Calculated properties

low quartz (SiO2), S_O-H_i pair, lowest formation energy configuration for each q by DFT-r2SCAN (remark: not checked against measurements) => relaxation volume (charge -1, Fermi level at the valence band top) 36.1 Å³, relaxation volume (charge -1, Fermi level at the conduction band bottom) 21.2 Å³, slope of the formation energy with tensile biaxial strain in the (001) plane (charge -1, Fermi level at the valence band top) -153 meV/%, slope of the formation energy with tensile strain under uniaxial stress along [100] (charge -1, Fermi level at the valence band top, minimum over orientations) -80 meV/%, slope of the formation energy with tensile strain under uniaxial stress along [100] (charge -1, Fermi level at the valence band top, maximum over orientations) -34 meV/%
amorphous HfO2 with a surface OH density of 6.7 nm⁻², Al atom (in AlCl2; bonded to 2 Cl, and to 2 O of the surface) of the adsorbed product of the step O-H* + AlCl3 → O-AlCl2* + HCl, surface coverage 0.84 nm⁻² by PBEsol ΔSCF on r2SCAN+rVV10 geometries (remark: not checked against measurements; one small patch, and a learned potential made the glass; the product may have lower forms) => core-level Al 2p3/2 binding-energy shift (relative to Al bonded to 3 Cl in gaseous AlCl3) -3.84 eV